{"compound": "MgS₂", "space_group": "R3̄m, No. 166", "system": "initially C2/m", "method": "DFT (r2SCAN)", "energy per atom referenced to the R3̄m structure [meV/atom]": 0.00}